First-principles data

NaLaTiReO6 in P2_1 by HSE06 -> formation enthalpy -2.62 eV atom⁻¹
GdAc2O4Br in P4/mmm by r²SCAN+rVV10 -> formation enthalpy -3.47 eV atom⁻¹
HfPt3 in P6_3/mmc by r²SCAN -> formation enthalpy -1.12 eV atom⁻¹
BeAl2S4 in I-42m by r²SCAN+rVV10 -> formation enthalpy -1.25 eV atom⁻¹